Computed values

Task: estimate the r²SCAN result for Ni5CuGe2 (Pbam).
Answer: Ni 3d orbital occupancy per atom 8.9, band center ε_3d − E<sub>F</sub> of occupied Ni states -2.17 eV, Cu 3d orbital occupancy per atom 9.7, band center ε_3d − E<sub>F</sub> of occupied Cu states -3.58 eV, Ge 4s orbital occupancy per atom 1.5 and band center ε_4s − E<sub>F</sub> of occupied Ge states -10.01 eV

Task: estimate the r2SCAN+rVV10 result for K<sub>3</sub>BrF<sub>2</sub> (Immm).
Answer: K 3p orbital occupancy per atom 6.0, centre of gravity of the occupied K 3p states with respect to the top of the valence band -10.84 eV, Br 4p orbital occupancy per atom 5.8, centre of gravity of the occupied Br 4p states with respect to the top of the valence band -0.50 eV, F 2p orbital occupancy per atom 5.9 and centre of gravity of the occupied F 2p states with respect to the top of the valence band -1.21 eV

Task: estimate the r2SCAN+U result for Ag6MgMo10O33 (P1).
Answer: Ag 4d orbital occupancy per atom 9.8, centre of gravity of the occupied Ag 4d states with respect to the top of the valence band -2.52 eV, Mo 4d orbital occupancy per atom 3.4, centre of gravity of the occupied Mo 4d states with respect to the top of the valence band -5.74 eV, O 2p orbital occupancy per atom 4.8 and centre of gravity of the occupied O 2p states with respect to the top of the valence band -4.37 eV

Q: What does r²SCAN give for RbBi(SO<sub>4</sub>)<sub>2</sub> (R-3)?
A: The Rb 4p orbital occupancy per atom is 6.0, the centre of gravity of the occupied Rb 4p states with respect to the top of the valence band is -8.00 eV, the Bi 6s orbital occupancy per atom is 1.9, the centre of gravity of the occupied Bi 6s states with respect to the top of the valence band is -8.07 eV, the Bi 6p orbital occupancy per atom is 1.1 and the centre of gravity of the occupied Bi 6p states with respect to the top of the valence band is -5.31 eV.

Q: What does r²SCAN give for In<sub>6</sub>Ga<sub>2</sub>Bi (C2/m)?
A: The Ga 4p orbital occupancy per atom is 2.1, the band center ε_4p − E<sub>F</sub> of occupied Ga states is -3.53 eV, the Bi 6s orbital occupancy per atom is 1.8, the band center ε_6s − E<sub>F</sub> of occupied Bi states is -10.62 eV, the Bi 6p orbital occupancy per atom is 2.9 and the band center ε_6p − E<sub>F</sub> of occupied Bi states is -2.83 eV.

Q: What does r2SCAN+U+rVV10 give for Fr2NiO2 (I4/mmm)?
A: The Ni 3d orbital occupancy per atom is 8.2, the centre of gravity of the occupied Ni 3d states with respect to the top of the valence band is -2.36 eV, the O 2p orbital occupancy per atom is 5.2 and the centre of gravity of the occupied O 2p states with respect to the top of the valence band is -1.35 eV.

Q: What does r²SCAN give for TiCo<sub>6</sub>Sn<sub>6</sub> (P6/mmm)?
A: The Sn 5p orbital occupancy per atom is 2.9 and the band center ε_5p − E<sub>F</sub> of occupied Sn states is -4.08 eV.

Task: estimate the r2SCAN+rVV10 result for C<sub>16</sub>H<sub>16</sub>NOP (P2<sub>1</sub>).
Answer: O 2p orbital occupancy per atom 4.2, centre of gravity of the occupied O 2p states with respect to the top of the valence band -5.04 eV, N 2p orbital occupancy per atom 3.1 and centre of gravity of the occupied N 2p states with respect to the top of the valence band -5.99 eV

Q: What does r²SCAN give for AcTiO<sub>3</sub>Cl (C2/m)?
A: The Ac 6d orbital occupancy per atom is 1.1, the centre of gravity of the occupied Ac 6d states with respect to the top of the valence band is -2.37 eV, the Ac 5f orbital occupancy per atom is 0.4, the centre of gravity of the occupied Ac 5f states with respect to the top of the valence band is -1.75 eV, the Ti 3d orbital occupancy per atom is 1.9 and the centre of gravity of the occupied Ti 3d states with respect to the top of the valence band is -2.55 eV.

Task: estimate the r2SCAN+U result for Cu2MnO4 (Fdd2).
Answer: Cu 3d orbital occupancy per atom 9.1, centre of gravity of the occupied Cu 3d states with respect to the top of the valence band -4.25 eV, Mn 3d orbital occupancy per atom 4.9, centre of gravity of the occupied Mn 3d states with respect to the top of the valence band -3.75 eV, O 2p orbital occupancy per atom 5.0 and centre of gravity of the occupied O 2p states with respect to the top of the valence band -3.41 eV

Task: estimate the r2SCAN+rVV10 result for Ag3Sn2GeTe6 (C2/m).
Answer: Ag 4d orbital occupancy per atom 9.9, band center ε_4d − E<sub>F</sub> of occupied Ag states -4.30 eV, Sn 5s orbital occupancy per atom 1.6, band center ε_5s − E<sub>F</sub> of occupied Sn states -6.80 eV, Sn 5p orbital occupancy per atom 2.1 and Ge 4s orbital occupancy per atom 1.8

Task: estimate the r²SCAN result for Na<sub>4</sub>Ga<sub>3</sub>Ge<sub>3</sub>O<sub>12</sub>Br sodalite.
Answer: Ge 4p orbital occupancy per atom 1.0, centre of gravity of the occupied Ge 4p states with respect to the top of the valence band -3.32 eV, O 2p orbital occupancy per atom 5.0, centre of gravity of the occupied O 2p states with respect to the top of the valence band -1.70 eV, Br 4p orbital occupancy per atom 5.7 and centre of gravity of the occupied Br 4p states with respect to the top of the valence band -0.05 eV

Task: estimate the r²SCAN result for BaAu<sub>2</sub>Ga<sub>3</sub> (P6/mmm).
Answer: Ba 5p orbital occupancy per atom 6.0, band center ε_5p − E<sub>F</sub> of occupied Ba states -13.48 eV, Au 5d orbital occupancy per atom 9.6, band center ε_5d − E<sub>F</sub> of occupied Au states -4.94 eV, Ga 4s orbital occupancy per atom 1.3 and band center ε_4s − E<sub>F</sub> of occupied Ga states -6.20 eV

Q: What does r²SCAN give for ZrNbPd (P4/nmm)?
A: The Zr 4d orbital occupancy per atom is 2.9, the band center ε_4d − E<sub>F</sub> of occupied Zr states is -2.05 eV, the Nb 4d orbital occupancy per atom is 4.3, the band center ε_4d − E<sub>F</sub> of occupied Nb states is -1.60 eV, the Pd 4d orbital occupancy per atom is 9.2 and the band center ε_4d − E<sub>F</sub> of occupied Pd states is -3.37 eV.

Task: estimate the r2SCAN+U+rVV10 result for Mn<sub>5</sub>SnO<sub>12</sub> (C2/m).
Answer: O 2p orbital occupancy per atom 4.9 and centre of gravity of the occupied O 2p states with respect to the top of the valence band -2.77 eV

Q: What does r²SCAN give for YSc<sub>8</sub> (I4/mmm)?
A: The Y 4d orbital occupancy per atom is 2.3, the band center ε_4d − E<sub>F</sub> of occupied Y states is -1.07 eV, the Sc 3d orbital occupancy per atom is 1.8 and the band center ε_3d − E<sub>F</sub> of occupied Sc states is -0.92 eV.

Q: What does r2SCAN+rVV10 give for La<sub>4</sub>SbAs<sub>2</sub>S (Imma)?
A: The La 5d orbital occupancy per atom is 2.0, the La 4f orbital occupancy per atom is 0.2, the band center ε_4f − E<sub>F</sub> of occupied La states is -2.09 eV, the Sb 5s orbital occupancy per atom is 1.4, the band center ε_5s − E<sub>F</sub> of occupied Sb states is -9.03 eV and the Sb 5p orbital occupancy per atom is 3.7.

Q: What does r²SCAN give for HfCuSiAs (P4/nmm)?
A: The As 4s orbital occupancy per atom is 1.5, the band center ε_4s − E<sub>F</sub> of occupied As states is -12.36 eV, the As 4p orbital occupancy per atom is 3.9 and the band center ε_4p − E<sub>F</sub> of occupied As states is -4.41 eV.

Task: estimate the r²SCAN result for PtZr<sub>6</sub>N<sub>4</sub> (Cmcm).
Answer: Pt 5d orbital occupancy per atom 8.8, band center ε_5d − E<sub>F</sub> of occupied Pt states -4.24 eV, Zr 4d orbital occupancy per atom 2.7, band center ε_4d − E<sub>F</sub> of occupied Zr states -3.29 eV, N 2p orbital occupancy per atom 4.1 and band center ε_2p − E<sub>F</sub> of occupied N states -5.15 eV

Q: What does r2SCAN+rVV10 give for LaAuSnS (R-3m)?
A: The La 5d orbital occupancy per atom is 1.8, the La 4f orbital occupancy per atom is 0.2, the band center ε_4f − E<sub>F</sub> of occupied La states is -2.33 eV, the Au 5d orbital occupancy per atom is 9.6, the band center ε_5d − E<sub>F</sub> of occupied Au states is -4.84 eV and the Sn 5s orbital occupancy per atom is 1.6.

Task: estimate the r²SCAN result for Hf<sub>6</sub>In<sub>2</sub>N (Fm-3m).
Answer: N 2p orbital occupancy per atom 4.1 and band center ε_2p − E<sub>F</sub> of occupied N states -5.03 eV

Task: estimate the r²SCAN result for HfPd<sub>6</sub>Cu<sub>2</sub> (C2/m).
Answer: Hf 5d orbital occupancy per atom 2.8, band center ε_5d − E<sub>F</sub> of occupied Hf states -3.42 eV, Pd 4d orbital occupancy per atom 9.3, band center ε_4d − E<sub>F</sub> of occupied Pd states -2.98 eV, Cu 3d orbital occupancy per atom 9.7 and band center ε_3d − E<sub>F</sub> of occupied Cu states -2.49 eV

Task: estimate the r2SCAN+rVV10 result for TlInSnBr<sub>6</sub> (P312).
Answer: Sn 5s orbital occupancy per atom 2.0, centre of gravity of the occupied Sn 5s states with respect to the top of the valence band -4.78 eV, Sn 5p orbital occupancy per atom 1.4, Br 4p orbital occupancy per atom 5.3 and centre of gravity of the occupied Br 4p states with respect to the top of the valence band -2.24 eV

Task: estimate the r²SCAN result for La<sub>2</sub>AgSn<sub>8</sub> (P4/mmm).
Answer: La 5d orbital occupancy per atom 2.3, band center ε_5d − E<sub>F</sub> of occupied La states -2.87 eV, La 4f orbital occupancy per atom 0.2, band center ε_4f − E<sub>F</sub> of occupied La states -1.30 eV, Ag 4d orbital occupancy per atom 9.8 and band center ε_4d − E<sub>F</sub> of occupied Ag states -5.47 eV